Formula, Space group, Case, Functional, Remark, Em under [100] uniaxial stress at +1% strain (most favourable orientation) [eV]
rhombohedral LaAlO3, "R-3c, #167", "Sb diffusing interstitially, path: the lowest for long-range travel, charge +3", r²SCAN, "rough, as the host's stress is far from linear; a rival form or path lies close; an unconfirmed saddle; it may have changed its form; not checked against measurements", 1.819